DFT results

The initial uptake of (2,4-dimethylpentadienyl)(ethylcyclopentadienyl)ruthenium after the inhibitor trimethoxy(propyl)silane (100 Pa; a full layer wherever it stays) on bare Ru(0001) as against amorphous SiO2 with 4.1 × 10¹⁴ OH/cm² (gas-phase precursor at a pressure of 10 Pa) was studied in transition-state theory on optB88-vdW//r2SCAN+rVV10 (no better than guessing on published processes) (remark: r2SCAN+rVV10 missed its lab check on sticking probabilities; first steps on ideal surfaces, not a film's selectivity; one patch of a glass that a learned potential made; the slab has a lower form; this approach missed its lab check on selectivity; uptake on Ru(0001) may be too high; uptake on SiO2 is rough), where its log10[uptake rate on Ru(0001) / uptake rate on SiO2] at 250 °C equals 21.9 and its log10[uptake rate on Ru(0001) / uptake rate on SiO2] at 350 °C equals 18.5.